Simulation summary

At the HSE06 level, a C$_{O}$-W$_{Hf}$ pair in ordered Hf$_{0.5}$Zr$_{0.5}$O$_{2}$ in #7 (polar orthorhombic phase, Hf and Zr in alternate (001) planes, charge +1, spin 1/2, on the O site with 2 Hf and 1 Zr at a mean 2.11 Å, about C1 symmetry, nucleus: O with 2 Hf at 2.03 to 2.17 Å and 1 Zr at 2.15 Å, 2.7 Å from the atom with the most spin) (remark: this charge is never the stable one) shows a ¹⁷O principal hyperfine coupling constant (smallest in magnitude) of -5.56 MHz, a principal component of A(¹⁷O) with the second-largest magnitude of -5.57 MHz, a largest-magnitude principal value of the ¹⁷O hyperfine tensor of -17.2 MHz and a core-polarization contribution to the ¹⁷O isotropic hyperfine coupling constant of 3.01 MHz.
At the HSE06 level, a Cu$_{Zn}$-Li$_{Zn}$ pair in ZnO (charge 0, spin 1, about Cs symmetry, nucleus: O with 1 Cu at 1.90 Å and 3 Zn at 2.02 to 2.04 Å, 1.9 Å from the atom with the most spin, mean of 2 alike) shows a ¹⁷O principal hyperfine coupling constant (smallest in magnitude) of -3.81 MHz, a principal component of A(¹⁷O) with the second-largest magnitude of -8.48 MHz, a largest-magnitude principal value of the ¹⁷O hyperfine tensor of -61.3 MHz and a core-polarization contribution to the ¹⁷O isotropic hyperfine coupling constant of 17.3 MHz.
At the HSE06 level, P on Ge's site next to Y on Ge's site in alpha-quartz GeO2 in P3121 (charge +1, spin 1/2, about C1 symmetry, nucleus: O with 1 Ge at 1.81 Å and 1 Y at 2.48 Å, with the most spin) (remark: a lower, rearranged state exists) shows a ¹⁷O principal hyperfine coupling constant (smallest in magnitude) of 88.2 MHz, a principal component of A(¹⁷O) with the second-largest magnitude of 91.6 MHz, a largest-magnitude principal value of the ¹⁷O hyperfine tensor of -317 MHz and a core-polarization contribution to the ¹⁷O isotropic hyperfine coupling constant of 115 MHz.
According to HSE06, an Al$_{Hf}$-Zr$_{Hf}$ pair in monoclinic HfO$_{2}$ (charge 0, spin 1/2, about C1 symmetry, nucleus: O with 1 Al at 1.85 Å and 2 Hf at 2.04 to 2.13 Å, 2.65 Å from the atom with the most spin) (remark: a lower, rearranged state exists) has a ¹⁷O principal hyperfine coupling constant (smallest in magnitude) of -0.90 MHz, a principal component of A(¹⁷O) with the second-largest magnitude of -0.97 MHz, a largest-magnitude principal value of the ¹⁷O hyperfine tensor of -19.3 MHz and a core-polarization contribution to the ¹⁷O isotropic hyperfine coupling constant of 4.88 MHz.
At the HSE06 level, Zn on Al's site next to Zn on Al's site in alpha-Al2O3 in R-3c (charge +1, spin 3/2, about C1 symmetry, nucleus: O with 3 Al at 1.88 to 2.01 Å and 1 Zn at 2.08 Å, 2.78 Å from the atom with the most spin) (remark: the ground state is unsure) shows a ¹⁷O principal hyperfine coupling constant (smallest in magnitude) of 5.93 MHz, a principal component of A(¹⁷O) with the second-largest magnitude of 6.34 MHz, a largest-magnitude principal value of the ¹⁷O hyperfine tensor of -48.0 MHz and a core-polarization contribution to the ¹⁷O isotropic hyperfine coupling constant of 15.3 MHz.
According to HSE06, the point defect Tc$_{Sn}$ in rutile SnO$_{2}$ in #136 (charge 0, spin 3/2, about D2h symmetry, nucleus: O with 3 Sn at 2.06 Å, 4.26 Å from the atom with the most spin, mean of 8 alike) has a ¹⁷O principal hyperfine coupling constant (smallest in magnitude) of -0.32 MHz, a principal component of A(¹⁷O) with the second-largest magnitude of -0.38 MHz, a largest-magnitude principal value of the ¹⁷O hyperfine tensor of -0.96 MHz and a core-polarization contribution to the ¹⁷O isotropic hyperfine coupling constant of 0.07 MHz.
According to HSE06, Al on Mg's site next to Ti on Mg's site in MgO in Fm-3m (charge 0, spin 3/2, about C2v symmetry, nucleus: O with 1 Al at 1.99 Å and 5 Mg at 2.09 to 2.22 Å, 4.63 Å from the atom with the most spin, mean of 2 alike) has a ¹⁷O principal hyperfine coupling constant (smallest in magnitude) of -2.70 MHz, a principal component of A(¹⁷O) with the second-largest magnitude of -2.73 MHz, a largest-magnitude principal value of the ¹⁷O hyperfine tensor of -3.09 MHz and a core-polarization contribution to the ¹⁷O isotropic hyperfine coupling constant of -0.04 MHz.
At the HSE06 level, a F$_{O}$-Mg$_{Ga}$ pair in beta-Ga$_{2}$O$_{3}$ (charge +1, spin 1/2, on the O site with 3 Ga at a mean 1.91 Å and the Ga site with 6 O at a mean 2.00 Å, about C1 symmetry, nucleus: O with 3 Ga at 1.85 to 1.93 Å, 2.77 Å from the atom with the most spin) shows a ¹⁷O principal hyperfine coupling constant (smallest in magnitude) of 1.09 MHz, a principal component of A(¹⁷O) with the second-largest magnitude of 1.24 MHz, a largest-magnitude principal value of the ¹⁷O hyperfine tensor of -15.4 MHz and a core-polarization contribution to the ¹⁷O isotropic hyperfine coupling constant of 4.32 MHz.
At the HSE06 level, Ga on Si's site next to Ga on Si's site in alpha-quartz SiO2 in P3221 (charge -1, spin 1/2, about C1 symmetry, nucleus: O with 1 Si at 1.58 Å and 1 Ga at 1.78 Å, 2.91 Å from the atom with the most spin) shows a ¹⁷O principal hyperfine coupling constant (smallest in magnitude) of 3.45 MHz, a principal component of A(¹⁷O) with the second-largest magnitude of 3.49 MHz, a largest-magnitude principal value of the ¹⁷O hyperfine tensor of -9.89 MHz and a core-polarization contribution to the ¹⁷O isotropic hyperfine coupling constant of 3.49 MHz.
According to HSE06, an Al$_{Si}$-Si$_{Hf}$ pair in zircon-type HfSiO$_{4}$ (charge -2, spin 1/2, about C1 symmetry, nucleus: O with 1 Si at 1.60 Å and 1 Hf at 2.14 Å, 2.42 Å from the atom with the most spin) has a ¹⁷O principal hyperfine coupling constant (smallest in magnitude) of -83.4 MHz, a principal component of A(¹⁷O) with the second-largest magnitude of -83.5 MHz, a largest-magnitude principal value of the ¹⁷O hyperfine tensor of -106 MHz and a core-polarization contribution to the ¹⁷O isotropic hyperfine coupling constant of 4.60 MHz.
At the HSE06 level, the point defect Cr$_{Zr}$ in monoclinic ZrO$_{2}$ (charge -2, spin 2, about C1 symmetry, nucleus: O with 3 Zr at 2.07 to 2.16 Å, 2.78 Å from the atom with the most spin) shows a ¹⁷O principal hyperfine coupling constant (smallest in magnitude) of -3.62 MHz, a principal component of A(¹⁷O) with the second-largest magnitude of -3.63 MHz, a largest-magnitude principal value of the ¹⁷O hyperfine tensor of -5.80 MHz and a core-polarization contribution to the ¹⁷O isotropic hyperfine coupling constant of 0.23 MHz.
At the HSE06 level, Al on Y's site in cubic Y2O3 in Ia-3 (charge +2, spin 1, on the Y site with 6 O at a mean 2.28 Å, about C2 symmetry, nucleus: O with 4 Y at 2.22 to 2.38 Å, 2.74 Å from the atom with the most spin, mean of 2 alike) shows a ¹⁷O principal hyperfine coupling constant (smallest in magnitude) of -0.77 MHz, a principal component of A(¹⁷O) with the second-largest magnitude of -0.86 MHz, a largest-magnitude principal value of the ¹⁷O hyperfine tensor of -20.3 MHz and a core-polarization contribution to the ¹⁷O isotropic hyperfine coupling constant of 5.51 MHz.
According to HSE06, the point defect Tc$_{Ti}$ in tetragonal SrTiO$_{3}$ in #140 (charge 0, spin 3/2, about C1 symmetry, nucleus: O with 1 Tc at 1.97 Å, 1 Ti at 1.99 Å and 3 Sr at 2.65 to 2.77 Å, 1.97 Å from the atom with the most spin) (remark: some of the distortion may be the host's own) has a ¹⁷O principal hyperfine coupling constant (smallest in magnitude) of -3.32 MHz, a principal component of A(¹⁷O) with the second-largest magnitude of -4.00 MHz, a largest-magnitude principal value of the ¹⁷O hyperfine tensor of 5.40 MHz and a core-polarization contribution to the ¹⁷O isotropic hyperfine coupling constant of 3.83 MHz.
At the HSE06 level, Al on Zn's site next to Li on Zn's site in InGaZnO4 in P2/m (Ga and Zn ordered in rows, charge +1, spin 1/2, about C1 symmetry, nucleus: O with 2 Ga at 1.85 to 2.12 Å and 2 Zn at 2.06 to 2.08 Å, 2.6 Å from the atom with the most spin) shows a ¹⁷O principal hyperfine coupling constant (smallest in magnitude) of 3.95 MHz, a principal component of A(¹⁷O) with the second-largest magnitude of 4.19 MHz, a largest-magnitude principal value of the ¹⁷O hyperfine tensor of -36.8 MHz and a core-polarization contribution to the ¹⁷O isotropic hyperfine coupling constant of 11.4 MHz.
At the HSE06 level, the point defect Mn$_{Ti}$ in anatase (TiO$_{2}$) (charge +1, spin 2, about Cs symmetry, nucleus: O with 1 Mn at 1.90 Å and 2 Ti at 1.94 to 1.99 Å, 1.9 Å from the atom with the most spin) (remark: a lower, rearranged state exists; a state with opposed spins is lower; the ground state is unsure) shows a ¹⁷O principal hyperfine coupling constant (smallest in magnitude) of 0.11 MHz, a principal component of A(¹⁷O) with the second-largest magnitude of 4.99 MHz, a largest-magnitude principal value of the ¹⁷O hyperfine tensor of -5.17 MHz and a core-polarization contribution to the ¹⁷O isotropic hyperfine coupling constant of 0.37 MHz.
At the HSE06 level, a Si$_{La}$-O$_{i}$ pair in hexagonal La$_{2}$O$_{3}$ in #164 (charge +2, spin 1/2, about Cs symmetry, nucleus: O with 1 O at 1.32 Å and 5 La at 2.58 to 3.20 Å, 1.32 Å from the atom with the most spin) shows a ¹⁷O principal hyperfine coupling constant (smallest in magnitude) of 29.5 MHz, a principal component of A(¹⁷O) with the second-largest magnitude of 33.5 MHz, a largest-magnitude principal value of the ¹⁷O hyperfine tensor of -161 MHz and a core-polarization contribution to the ¹⁷O isotropic hyperfine coupling constant of 51.8 MHz.